Simulation summary

amorphous Ga-Zn mixed oxide with a molar Ga-to-Zn ratio of 1:2, Zn atom (with a share of the trapped electrons; neighbours O at 1.98, 2.12 and 2.34 Å; nearest metal Zn at 2.40 Å; 3.78 Å from the defect) at interstitial H (charge -1; as a hydroxyl; nearest metals Ga at 2.4 Å, Ga at 2.5 Å, Zn at 2.8 Å, Ga at 2.8 Å and Zn at 3.3 Å) by DFT (r2SCAN) (remark: such values missed their lab check; a learned potential made the glass; it may ionize in a larger cell; metals trap two of the electrons, and in HSE06 such forms are almost never as stable as charge +1; includes a lasting rearrangement of the glass) => ⁶⁷Zn C_Q -30.1 MHz, asymmetry parameter η of the electric field gradient tensor 0.67